Calculated properties

Crystal; Space group; System; Theory; Remark; Result
BaMn23F48; P1; -; r²SCAN+U; -; "shear modulus μ 24 GPa; E-modulus 64 GPa"
CuAs2O6; C2/m; -; HSE06 hybrid DFT; -; calculated energy band gap 3.63 eV
BiMnVO5; P-1; -; r²SCAN+U (on a learned potential's structures, which DFT didn't relax again where its forces were small, with any size correction from that potential's own relaxations); -; copper interstitial migration energy along the most favorable pathway 0.434 eV
RhTa3S6; P6322; -; r²SCAN+rVV10; -; "surface energy for the energetically favored orientation and termination 0.17 J/m2; work function ϕ of the energetically favoured termination of the easiest-to-form crystal face 5.99 eV"
La2Pd2In; P4/mbm; -; r²SCAN+rVV10; -; "particle elongation (Gibbs–Wulff construction) 1; particle flatness (Wulff model) 1.04; area fraction of the dominant facet family in the Wulff shape 41 %; weighted surface energy of the Wulff shape 1.152 J/m2; formation energy of a 5-nanometer particle -0.662 eV per atom; degree of sphericity of the equilibrium crystal habit 0.95"
ScZr3N4; Pm-3m; -; GGA-PBEsol; -; bulk modulus B 258 GPa
NiW23N48; P1; -; r²SCANh; -; volume per atom 20.5 Å³/atom
La3Zn3Ga2; Cmcm; -; r²SCAN+rVV10; -; bulk modulus B 56 GPa
Al10Ge2O19; Cmc21; -; HSE06 hybrid DFT; -; volume per atom 11.2 Å³/atom
BaBiS2F; P4/nmm; -; HSE06+D3; -; E_form -1.95 eV per atom
Cu3Ga(0001) slab; P63/mmc; -; r2SCAN meta-GGA; -; electron work function 4.87 eV
Mg2CdSe3; Cc; -; G0W0 with spin-orbit coupling; -; calculated energy band gap 3.43 eV
Rh5CdGa4(111) slab; P4/mmm; -; r2SCAN meta-GGA; -; surface energy σ 1.66 J/m2
CaNiGa4(112) slab; Cmcm; -; r2SCAN meta-GGA; on (112), nearest to Ni; dissociative adsorption barrier of gas-phase H2 (r2SCAN) 0.057 eV
ThRh3As2; C2/m; -; r2SCAN meta-GGA; -; calculated energy band gap 0.00 eV
Sb2TeS5; P21/m; -; r²SCAN+rVV10; -; "density 3.93 g/cm3; energy relative to competing phases 52 meV/atom; cohesive energy per atom 3.08 eV per atom"
ZrRhSb; F-43m; -; r2SCAN meta-GGA; -; "hydrogenic donor binding energy 53.1 meV; effective Bohr radius of a hydrogenic donor 6.22 Å; static dielectric constant for point-charge screening 21.7"
Tm2(SO4)3; Pbcn; -; HSE06 hybrid DFT; 4f levels left out; calculated energy band gap 7.83 eV
Ba6In5N; R-3c; -; r²SCAN+rVV10; -; E_form -0.64 eV per atom
NaLaTiO4; P4/nmm; -; r2SCAN meta-GGA; -; bulk modulus B 123 GPa
Sr2BeSi2O7; P-421m; -; r2SCAN meta-GGA; -; bulk modulus B 113 GPa
Zr6O; P-31m; (11-20) surface; r2SCAN meta-GGA; -; electron work function 3.59 eV
Ca2NiO3Br; P4/nmm; -; r²SCAN+U+rVV10; the magnetic order is undecided; magnetization M 0.14 μB per atom
Mg2VO3; P-3m1; -; HSE06 hybrid DFT; -; "bulk modulus calculated with the HSE06 hybrid functional 173 GPa; shear modulus (HSE06) 124 GPa; Young's modulus E from the HSE06 hybrid functional 300 GPa"
M'-type LuTaO4; -; -; DD-RSH-CAM with spin-orbit coupling; -; calculated energy band gap 6.94 eV
TlMg16Ga7P8N32; Cm; -; DD-r²SCANH with spin-orbit coupling; -; calculated energy band gap 4.39 eV
TiSb3C8N8H20F24; P1; -; r²SCAN+rVV10; -; bulk modulus B 18 GPa
CsZnBi; P-6m2; -; r²SCAN+rVV10; -; magnetization M 0.00 μB per atom
YNi2Si; Pnma; (101) surface, no spin; GGA-PBEsol; -; electron work function 3.01 eV
Li3Ga2(0001) slab; R-3m; -; r2SCAN meta-GGA; on (0001), next to Ga and Li; r2SCAN dissociative adsorption energy of H2 (adjacent fragments) -0.96 eV
Nb2P4O15(012) slab; P21; -; r2SCAN meta-GGA; may be polar; surface energy σ 0.82 J/m2
Ba2VO4(001) slab; P21/c; -; r²SCAN+U+rVV10; -; surface energy σ 0.74 J/m2